Formula & Case & Functional & Remark & Result \\
\hline
ZrO2:Ce in the polar orthorhombic phase at 12.5% cation substitution, the dopants filling adjacent (100) cation planes in turn & stress-free, Zr28Ce4O64 cell, single domain, axis 1 the long one and 3 along the polarization as counted from fluorite & HSE06 & not checked against measurements & piezoelectric coefficient e33 -1.71 C/m²; piezoelectric coefficient e31 -1.98 C/m²; piezoelectric coefficient e32 -1.99 C/m²; piezoelectric coefficient e15 -0.28 C/m²; piezoelectric coefficient e24 0.64 C/m² \\
aluminum nitride (AlN) & zinc atom occupying an aluminum lattice site neighboring a germanium atom occupying an aluminum lattice site (ZnAl–GeAl), charge -1, spin 1/2, about C1 symmetry, nucleus: Al with 4 N at 1.89 to 1.90 Å, 5.21 Å from the atom with the most spin & HSE06 & this charge is never the stable one; the isotropic part lacks core polarization & aluminum-27 A-tensor principal value closest to zero 12.7 MHz; intermediate-magnitude principal value of the ²⁷Al hyperfine tensor 12.8 MHz; ²⁷Al principal hyperfine constant A_ii (largest in magnitude) 14.2 MHz \\
m-hafnium oxide & copper interstitial defect neighboring a strontium atom occupying a hafnium lattice site (Cu_i–Sr_Hf), charge +2, spin 1/2, about C1 symmetry, nucleus: O with 2 Hf at 2.04 to 2.08 Å, 1 O at 2.09 Å and 1 Sr at 2.37 Å, with the most spin & HSE06 & - & isotropic ¹⁷O HFCC -51.7 MHz; anisotropic part b of the ¹⁷O hyperfine interaction (A∥ = a_iso + 2b) -93.5 MHz; C_Q(¹⁷O) -9.55 MHz; asymmetry parameter η 0.29; Voronoi spin population of the atom 0.570 electrons; s-orbital spin population in the atom's PAW sphere 0.010 electrons \\
diamond(110) otherwise covered with H & reaction CH3* → CH2* + H* (decomposition of an adsorbed fragment; the group's H moves to a surface C atom that is bonded to its site) at two bonded surface atoms (C-CH3 and bare C), 1.07 nm² cell & HSE06-D3(BJ)//r2SCAN+rVV10 with a CCSD(T) cluster correction & r2SCAN+rVV10 missed its lab check on barriers & activation energy 1.75 eV; activation barrier for the reverse reaction 1.85 eV \\
Fe segregated at the Σ5 (310)[001] symmetric tilt grain boundary in fcc Cu & one solute atom per 0.81 nm² & r2SCAN & only its sign was checked against measurements & Δ(2γ_int) per solute atom in the Rice-Wang model, solute at its most stable site on either fracture surface (negative = embrittling) 0.18 eV; W_sep(segregated) − W_sep(clean), solute at the lowest-energy site on either fracture surface 0.04 J/m2 \\
reaction 2 Ni(acac)2(g) + 7 Al(CH3)3(g) + 13/2 H2(g) → Ni2Al3(s) + 4 Al(acac)(CH3)2(g) + 13 CH4(g) & acac: acetylacetonate & ωB97M(2) with measured sublimation enthalpies and rev-vdW-DF2's formation energy of the solid & the same calculation in ωB97M-V missed its lab check & 298 K reaction enthalpy -18.99 eV \\
amorphous Ga-Zn oxide (Ga:Zn = 5:1) & O atom (bonded to 4 Ga; 2.79 Å from the defect) at an O vacancy (charge 0; the missing O was bonded to 3 Ga; nearest metals Ga at 1.5 Å, Ga at 1.5 Å, Ga at 2.4 Å, Ga at 2.9 Å and Ga at 3.3 Å) & HSE06 on r2SCAN geometries & such values missed their lab check; a learned potential made the glass & ¹⁷O NMR quadrupolar coupling parameter C_Q -2.46 MHz \\
cubic zinc sulfide & sulfur-on-zinc antisite defect (SZn), net spin 0 μB at charge +2 and 1 μB at charge +1 & DD-r2SCAN & the spin is unsure; a lower electronic state was found; such barriers missed their lab check, and real ones can be far lower & E_b,p (classical, CC diagram, q = +1 before capture) 0.02 eV \\
dissociation of adsorbed SiH3N(CH3)2 into adsorbed N(CH3)2 and SiH3 on the Ni/Si-terminated NiSi(111) surface bearing 1.9 acetylacetonate (acac) per nm² & 1.54 nm² cell, acac: acetylacetonate & harmonic transition-state theory on optB88-vdW//rev-vdW-DF2 & the same calculation in rev-vdW-DF2 missed its lab check on clean surfaces' barriers; an adsorbed state may be short-lived; no saddle, and the path may rise further; may be too fast, as any rise to the separated fragments isn't counted & log10 k_f(200 °C) in s⁻¹ 6.0; log10 k_f(300 °C) in s⁻¹ 6.8; log10 k_f(400 °C) in s⁻¹ 7.4 \\
gaseous ZrCl(NMe2) & name: chloro(dimethylamido)zirconium & binary-encounter-Bethe (BEB) theory on G0W0 levels//ωB97X-D3(BJ) & not checked against measurements; a ground state's spin is unsure & total electron ionization (EI) cross-section maximum 18.2 Å²; electron energy E_max at peak ionization cross section 66 eV \\
surface reaction Hf(NH3)Cl_ads → Hf(NH2)Cl_ads + H_ads on HfN(100), Hf/N termination & - & harmonic transition-state theory on r2SCAN+rVV10//rev-vdW-DF2 & the same calculation in rev-vdW-DF2 missed its lab check on barriers; the barrier may be too low, as DFT didn't follow the whole path & log10 k_f(200 °C) in s⁻¹ 9.9; log10 k_f(300 °C) in s⁻¹ 10.3; log10 k_f(400 °C) in s⁻¹ 10.6; log10 k_b (s⁻¹ per site, unit coverages) at 300 °C -7.2 \\
interstitial H near the interface of amorphous Y2O3 on amorphous SiO2 & 3.9 Å into the amorphous SiO2 from interface 1, bonded to 1 O at charge +1, bonded to 1 Si at charge -1 & HISS & one site in one model; its depth differs with its charge; the same calculation in HSE06 missed its lab check & effective correlation energy U_eff at charge state 0 -1.48 eV \\
Hf0.5Zr0.5O2 (polar orthorhombic, No. 29) doped with Al and P on 6.25% and 6.25% of the cation sites respectively & stress-free, one quasi-random Hf14Zr14Al2P2O64 cell & PBEsol & not checked against measurements & average high-frequency dielectric constant ε_∞ 5.06 \\
magnesium oxide (MgO) & chromium atom occupying a magnesium lattice site (CrMg), charge +2, spin 1, about C2h symmetry, nucleus: O with 1 Cr at 1.98 Å and 5 Mg at 2.12 to 2.27 Å, 1.98 Å from the atom with the most spin, mean of 2 alike & HSE06 & - & isotropic ¹⁷O HFCC 0.17 MHz; anisotropic part b of the ¹⁷O hyperfine interaction (A∥ = a_iso + 2b) 2.79 MHz; C_Q(¹⁷O) -3.32 MHz; asymmetry parameter η 0.00; Voronoi spin population of the atom 0.028 electrons; atomic p spin population ρ_p (PAW sphere) 0.014 electrons \\
reaction Ru(dmpd)2* → Ru(CH3C(CH)CHC(CH2)CH3)(dmpd)* + H* on Ru(0001) precovered with 1.3 dmpd per nm² & 1.59 nm² cell, dmpd: 2,4-dimethylpentadienyl & r2SCAN+rVV10//rev-vdW-DF2 & the same calculation in rev-vdW-DF2 missed its lab check on clean surfaces' barriers & E_TS − E_IS, with the adsorbed reactant as initial state 0.31 eV; change in apparent activation energy relative to the clean surface, both measured from the gas phase 0.66 eV \\
hydroxylated α-Al2O3(0001), with 15.3 bridging OH per nm² & band of the O-H stretch of hydrogen-bonded OH bonded to Hf (one mode per cell) at the reacting site after the step O-H* + O-Hf(OH)3* → (O)2Hf(OH)2* + H2O (earlier: HfCl4 binds at O-H and loses Cl as HCl, then H2O replaces the grafted group's Cl with OH, releasing HCl (three times)), 1.4 nm² cell & rev-vdW-DF2 & not checked against measurements; the product may have lower forms & integrated IR absorption intensity per cell, polarised along the surface normal 19 km/mol \\
amorphous In-Ga-O with In:Ga = 1:5 & O atom (bonded to 3 Ga; 2.49 Å from the defect) at an O vacancy holding one H (charge +1; as H on metal; the missing O was bonded to 1 In and 2 Ga; nearest metals Ga at 1.7 Å, In at 2.2 Å, Ga at 2.8 Å, Ga at 3.0 Å and Ga at 3.3 Å) & r2SCAN & such values missed their lab check; a learned potential made the glass; includes a lasting rearrangement of the glass & ¹⁷O NMR quadrupolar coupling parameter C_Q 6.11 MHz; electric field gradient asymmetry parameter 0.31 \\
gas-phase reaction between RhH(CO)4 and CF3 yielding Rh(CO)4 and CHF3 by abstraction & - & ωB97M-V//ωB97X-D3(BJ) & this method missed its lab check on transition metals' reaction enthalpies & enthalpy change of the reaction at 298 K -157.1 kJ/mol; ΔG_rxn (100 °C, 1 bar) -157.2 kJ/mol; ΔG_rxn (200 °C, 1 bar) -157.0 kJ/mol; ΔG_rxn (300 °C, 1 bar) -156.6 kJ/mol; ΔG_rxn (400 °C, 1 bar) -156.1 kJ/mol \\
reaction Rh(EtCp)(cod)* → Rh(cyclo[C(CHCH3)CHCHCHCH])(cod)* + H* on Rh(111) precovered with 7.6 O per nm² & 1.57 nm² cell, cod: 1,5-cyclooctadiene & optB88-vdW//rev-vdW-DF2 & the same calculation in rev-vdW-DF2 missed its lab check on clean surfaces' barriers; the layer has a lower arrangement that the search missed; the layer rearranges into a higher form than its reference, and a lower one may exist; the search may have missed a lower arrangement of the layer; any barrier to entering the layer is left out & transition-state energy referenced to the vapour-phase reactant -0.53 eV \\
homogeneous gas-phase protolytic reaction between Nb(CH3O)Cl4 and CH3OH producing Nb(CH3O)2Cl3 and HCl & - & ωB97X-D3(BJ) & - & R_Nb–Cl (reacting bond in reactant 1) 2.27 Å; Mayer bond order (MBO) of the reactive Nb–Cl bond in the first reactant 1.08; Hirshfeld partial charge on the Nb atom of the first reactant 0.78 e; internuclear distance of the reacting H–O bond in the second reactant 0.96 Å; Mayer bond order (MBO) of the reactive H–O bond in the second reactant 0.98 \\
Al segregated to the coincidence interface between Ir(111) and TiN(001) & one solute atom per 1.02 nm², matched at 16:11 surface cells, rotated by 4.3°, TiN strained by 3.6% and 0.3% & PBEsol & not checked against measurements; an idealized interface, with no sites tried inside the TiN & ΔE_seg for the most stable segregation site, bulk Ir substitutional reference (negative = attractive) -0.22 eV \\
monoclinic (P21/c) Hf0.5Zr0.5O2 & clamped to the polar phase's (101) plane at -3% biaxial strain, in its own lowest orientation, one quasi-random Hf16Zr16O64 cell & PBEsol & not checked against measurements; the monoclinic phase is strongly distorted & energy relative to the polar orthorhombic Pca2_1 film -13.1 meV per formula unit \\
silicon (Si) & iron interstitial defect neighboring carbon at a substitutional site (Fe_i–C_Si), net spin 3 μB at charge +1 and 2 μB at charge 0, in a metastable form at charge 0 & r2SCAN & the pair isn't bound at some charges; such energies were too low in their lab check & E_em^vert (e⁻ capture, initial q = +1) 0.20 eV; vertical photoionization energy for electron emission from charge state 0 0.41 eV; vertical emission energy for recombination of a valence band hole with the defect in charge state 0 0.36 eV; vertical photoionization energy for hole emission from charge state +1 0.57 eV \\
dissociation of Mo(C6H6)2(NH3)* into Mo(C6H6)2* and NH3* on Mo/N-terminated β-Mo2N(001) & - & harmonic transition-state theory on rev-vdW-DF2 & this method missed its lab check on barriers; an adsorbate's ring lies on the surface, and has nearly left its metal; no saddle, as the path falls straight to the products & log10 k_f(200 °C) in s⁻¹ -8.9; log10 k_f(300 °C) in s⁻¹ -4.7; log10 k_f(400 °C) in s⁻¹ -1.7 \\